Crystal & Symmetry & System & Theory & Remark & Result \\
\hline
tetragonal ordered Mg0.25Cd0.25Zn0.5Te & I-4 & temperature: 300, mass of: Cd, mass: 24.3 & Boltzmann equation in r2SCAN+rVV10, with Cd's mass set to 24.3 & - & mean lattice thermal conductivity at 300 K by the Boltzmann equation in r2SCAN, with one element's mass changed 10.64 W/(m K); lattice thermal conductivity in its best direction at 300 K by the Boltzmann equation in r2SCAN, with one element's mass changed 10.70 W/(m K); lattice thermal conductivity in its worst direction at 300 K by the Boltzmann equation in r2SCAN, with one element's mass changed 10.61 W/(m K); ratio of the best direction's lattice thermal conductivity to the worst's at 300 K by the Boltzmann equation in r2SCAN, with one element's mass changed 1.01; mean lattice thermal conductivity with one isotope of each element at 300 K by the Boltzmann equation in r2SCAN, with one element's mass changed 10.93 W/(m K); mean width of the phonons, as a share of their frequency, at 300 K by the Boltzmann equation in r2SCAN, with one element's mass changed 1.13 % \\
tetragonal ordered CdSe0.8S0.2 & I-4 & temperature: 300, mass of: Cd, mass: 24.3 & Boltzmann equation in r2SCAN+rVV10, with Cd's mass set to 24.3 & - & mean lattice thermal conductivity at 300 K by the Boltzmann equation in r2SCAN, with one element's mass changed 6.43 W/(m K); lattice thermal conductivity in its best direction at 300 K by the Boltzmann equation in r2SCAN, with one element's mass changed 6.80 W/(m K); lattice thermal conductivity in its worst direction at 300 K by the Boltzmann equation in r2SCAN, with one element's mass changed 5.67 W/(m K); ratio of the best direction's lattice thermal conductivity to the worst's at 300 K by the Boltzmann equation in r2SCAN, with one element's mass changed 1.20; mean lattice thermal conductivity with one isotope of each element at 300 K by the Boltzmann equation in r2SCAN, with one element's mass changed 6.55 W/(m K); mean width of the phonons, as a share of their frequency, at 300 K by the Boltzmann equation in r2SCAN, with one element's mass changed 2.01 % \\
tetragonal AgGaHg2Te4 & I-42m & temperature: 300, mass of: Hg, mass: 107.9 & Boltzmann equation in r2SCAN+rVV10, with Hg's mass set to 107.9 & - & mean lattice thermal conductivity at 300 K by the Boltzmann equation in r2SCAN, with one element's mass changed 0.71 W/(m K); lattice thermal conductivity in its best direction at 300 K by the Boltzmann equation in r2SCAN, with one element's mass changed 0.74 W/(m K); lattice thermal conductivity in its worst direction at 300 K by the Boltzmann equation in r2SCAN, with one element's mass changed 0.64 W/(m K); ratio of the best direction's lattice thermal conductivity to the worst's at 300 K by the Boltzmann equation in r2SCAN, with one element's mass changed 1.16; mean lattice thermal conductivity with one isotope of each element at 300 K by the Boltzmann equation in r2SCAN, with one element's mass changed 0.71 W/(m K); mean width of the phonons, as a share of their frequency, at 300 K by the Boltzmann equation in r2SCAN, with one element's mass changed 7.02 % \\
orthorhombic N3VZn2 & Cmc2_1 & temperature: 300, grain: 20, mass of: V, mass: 180.9 & Boltzmann equation in r2SCAN, with V's mass set to 180.9 & - & mean lattice thermal conductivity at 300 K by the Boltzmann equation in r2SCAN, with one element's mass changed 38.92 W/(m K); lattice thermal conductivity in its best direction at 300 K by the Boltzmann equation in r2SCAN, with one element's mass changed 40.80 W/(m K); lattice thermal conductivity in its worst direction at 300 K by the Boltzmann equation in r2SCAN, with one element's mass changed 37.72 W/(m K); ratio of the best direction's lattice thermal conductivity to the worst's at 300 K by the Boltzmann equation in r2SCAN, with one element's mass changed 1.08; mean lattice thermal conductivity with one isotope of each element at 300 K by the Boltzmann equation in r2SCAN, with one element's mass changed 41.99 W/(m K); mean width of the phonons, as a share of their frequency, at 300 K by the Boltzmann equation in r2SCAN, with one element's mass changed 0.64 % \\
MgMoN2 & P63/mmc & temperature: 300, mass of: Mg, mass: 96.0 & Boltzmann equation in r2SCAN, with Mg's mass set to 96 & - & mean lattice thermal conductivity at 300 K by the Boltzmann equation in r2SCAN, with one element's mass changed 42.35 W/(m K); lattice thermal conductivity in its best direction at 300 K by the Boltzmann equation in r2SCAN, with one element's mass changed 49.25 W/(m K); lattice thermal conductivity in its worst direction at 300 K by the Boltzmann equation in r2SCAN, with one element's mass changed 28.56 W/(m K); ratio of the best direction's lattice thermal conductivity to the worst's at 300 K by the Boltzmann equation in r2SCAN, with one element's mass changed 1.72; mean lattice thermal conductivity with one isotope of each element at 300 K by the Boltzmann equation in r2SCAN, with one element's mass changed 63.81 W/(m K); mean width of the phonons, as a share of their frequency, at 300 K by the Boltzmann equation in r2SCAN, with one element's mass changed 0.33 % \\
trigonal GaO6TeY & P-31c & temperature: 300, mass of: Y, mass: 23.0 & Boltzmann equation in r2SCAN, with Y's mass set to 23 & - & mean lattice thermal conductivity at 300 K by the Boltzmann equation in r2SCAN, with one element's mass changed 12.41 W/(m K); lattice thermal conductivity in its best direction at 300 K by the Boltzmann equation in r2SCAN, with one element's mass changed 13.78 W/(m K); lattice thermal conductivity in its worst direction at 300 K by the Boltzmann equation in r2SCAN, with one element's mass changed 9.69 W/(m K); ratio of the best direction's lattice thermal conductivity to the worst's at 300 K by the Boltzmann equation in r2SCAN, with one element's mass changed 1.42; mean lattice thermal conductivity with one isotope of each element at 300 K by the Boltzmann equation in r2SCAN, with one element's mass changed 12.56 W/(m K); mean width of the phonons, as a share of their frequency, at 300 K by the Boltzmann equation in r2SCAN, with one element's mass changed 1.34 % \\
rhombohedral ordered Mg0.8Zn0.2Se & R3m & temperature: 300, mass of: Se, mass: 127.6 & Boltzmann equation in r2SCAN+rVV10, with Se's mass set to 127.6 & - & mean lattice thermal conductivity at 300 K by the Boltzmann equation in r2SCAN, with one element's mass changed 13.00 W/(m K); lattice thermal conductivity in its best direction at 300 K by the Boltzmann equation in r2SCAN, with one element's mass changed 13.88 W/(m K); lattice thermal conductivity in its worst direction at 300 K by the Boltzmann equation in r2SCAN, with one element's mass changed 11.25 W/(m K); ratio of the best direction's lattice thermal conductivity to the worst's at 300 K by the Boltzmann equation in r2SCAN, with one element's mass changed 1.23; mean lattice thermal conductivity with one isotope of each element at 300 K by the Boltzmann equation in r2SCAN, with one element's mass changed 13.98 W/(m K); mean width of the phonons, as a share of their frequency, at 300 K by the Boltzmann equation in r2SCAN, with one element's mass changed 0.74 % \\
rhombohedral Mo2O3 & R-3c & temperature: 300, mass of: O, mass: 48.0 & Boltzmann equation in r2SCAN, with O's mass set to 48 & without scattering by electrons & mean lattice thermal conductivity at 300 K by the Boltzmann equation in r2SCAN, with one element's mass changed 24.27 W/(m K); lattice thermal conductivity in its best direction at 300 K by the Boltzmann equation in r2SCAN, with one element's mass changed 29.98 W/(m K); lattice thermal conductivity in its worst direction at 300 K by the Boltzmann equation in r2SCAN, with one element's mass changed 21.42 W/(m K); ratio of the best direction's lattice thermal conductivity to the worst's at 300 K by the Boltzmann equation in r2SCAN, with one element's mass changed 1.40; mean lattice thermal conductivity with one isotope of each element at 300 K by the Boltzmann equation in r2SCAN, with one element's mass changed 26.11 W/(m K); lattice thermal conductivity along a at 300 K by the Boltzmann equation in r2SCAN, with one element's mass changed 21.42 W/(m K) \\